Computed values

| formula | symmetry | method | remark | bulk modulus [GPa] |
|---|---|---|---|---|
| cubic KBaSb | No. 216 | SOGGA | - | 21 |
| CaPdCl4 | I4/mcm | MACE-MPA-0 (machine-learned potential) | - | 37 |
| tetragonal Ti4NiAl5 | No. 123 | PET-OMat-S (machine-learned potential) | - | 116 |
| orthorhombic ordered Rb0.5Cs0.5O3 | No. 65 | MACE-MPA-0 (machine-learned potential) | doubtful: it relaxed to a cell whose proportions differ from the given one's by over 8% | 15 |
| rhombohedral Pd3Cu2 | No. 166 | PBEsol | - | 190 |
| monoclinic GdCoC2 | No. 9 | r²SCAN | - | 178 |
| La2CrAlO6 | P4/mmm | r²SCAN | not the ground state | 208 |
| tetragonal FeCo4Al5 | No. 123 | PET-OMat-S (machine-learned potential) | - | 175 |
| monoclinic Cu4AgAl | No. 12 | PBEsol | - | 147 |
| cubic TaIrCoCu | No. 216 | r²SCAN | - | 257 |
| tetragonal La2CoAuC | No. 123 | MACE-MPA-0 (machine-learned potential) | - | 88 |
| SrPb2Te3 | Immm | PET-OMat-S (machine-learned potential) | - | 36 |